DFT results

When a Cd-for-Ca substitution (CdCa) in InPdPtCa (F-43m, #216) (substitution level 1/8) is calculated with DFT-r2SCAN, the substitution energy is 0.83 eV.

When a Re-for-Bi substitution (ReBi) (site 1 of 2) in rhombohedral barium bismuthate (substitution level 1/6) is calculated with mBEEF (remark: doubtful: it includes the strain energy of another functional's geometry), the substitution energy is -3.22 eV.

We ran DFT-PBEsol on Fe substituting for Cu in Ba3Au4Cu2 (C2/m) (1 in 6) and found that its substitution energy is 1.56 eV.

When a C-for-N substitution (CN) in InZr<sub>3</sub>N<sub>2</sub> (P6<sub>3</sub>/mmc, #194) (substitution level 1/12) is calculated with DFT-r2SCAN, the substitution energy is 1.46 eV.

When a Cr-for-Sn substitution (Cr<sub>Sn</sub>) in A15 SnV<sub>3</sub> (substitution level 1/8) is calculated with OFR2 (remark: doubtful: it includes the strain energy of another functional's geometry), the substitution energy is 0.41 eV.

When an As-for-Sb substitution (AsSb) (5-fold site) in Ti<sub>2</sub>CuSb<sub>3</sub> (P-4m2, #115) (substitution level 1/12) is calculated with vdW-DF2 (remark: doubtful: it includes the strain energy of another functional's geometry), the substitution energy is -0.41 eV.

When a Cu-for-Zn substitution (CuZn) in ZnAu<sub>2</sub>At<sub>4</sub> (P-42m, #111) (substitution level 1/4) is calculated with DFT-PBEsol, the substitution energy is 1.01 eV.

When an Au-for-Co substitution (AuCo) in SnCoLa<sub>5</sub> (P4/mmm, #123) (substitution level 1/4) is calculated with PET-OMat-S (machine-learned potential), the substitution energy is -1.16 eV.